| Compound | System | Method | Remark | Result |
|---|---|---|---|---|
| silicon vacancy close to the Si(110)/SiO2 interface | 2.9 Å into the Si from interface 1, at a site bonded to 4 Si | TASK | one site in one model; the same calculation in HSE06 missed its lab check | 0/-1 CTL with respect to the VBM of Si 0.54 eV |
| H_i in the interfacial region of Si4O5N2 on Si(001) | 0.5 Å deep in the Si from interface 2, bonds to 1 N at charge +1 vs. 1 Si at charge -1 | HSE06 | one site in one model; one charge is only metastable; its depth differs with its charge; this method missed its lab check | +1/0 CTL with respect to the VBM of Si 1.51 eV; energy from the +1/0 defect level up to the conduction band minimum of silicon -0.38 eV; thermodynamic transition level ε(+1/0) relative to the valence band maximum of amorphous Si4O5N2 3.72 eV; CTL (+1/0) depth below the a-Si4O5N2 CBM 2.28 eV |